{"formula": "a Si vacancy near the interface of SiO2 on the polar faces of 4H-SiC (model 4)", "case": "6.4 Å into the 4H-SiC from interface 2, the C face, (000-1), of 4H-SiC against SiO2, at a site bonded to 4 C", "xc": "HSE06 hybrid DFT", "remark": "one site in one model; this method missed its lab check", "vertical (-1 → -2) level relative to the valence band maximum of 4H-SiC [eV]": 2.83, "Franck-Condon relaxation energy in charge state -2 after the vertical transition from -1 [eV]": 0.38, "vertical (-2 → -1) level relative to the valence band maximum of 4H-SiC [eV]": 2.08, "Franck-Condon relaxation energy in charge state -1 after the vertical transition from -2 [eV]": 0.37, "ΔQ (-1/-2) [amu^½ Å]": 1.0}